{"formula": "NiFeLaAs2", "sg": "I-4m2", "xc": "DFT (r2SCAN)", "max. atomic-sphere spin moment ms [μ_B]": 2.63}
{"formula": "FeSrC", "sg": "P4/nmm", "xc": "r2SCAN+rVV10", "max. atomic-sphere spin moment ms [μ_B]": 1.49}
{"formula": "KNa2HfF8", "sg": "P2/m", "xc": "DFT (r2SCAN)", "max. atomic-sphere spin moment ms [μ_B]": 0.47}
{"formula": "Ag2CuFeF7", "sg": "C2/c", "xc": "r2SCAN+U", "max. atomic-sphere spin moment ms [μ_B]": 4.04, "average spin splitting within 1 eV below the valence band maximum [eV]": 0.008, "average spin splitting in the lowest 1 eV of unoccupied states [eV]": 0.010, "stabilization energy of the best altermagnetic state over the best competing magnetic state [meV per magnetic atom]": 0.5}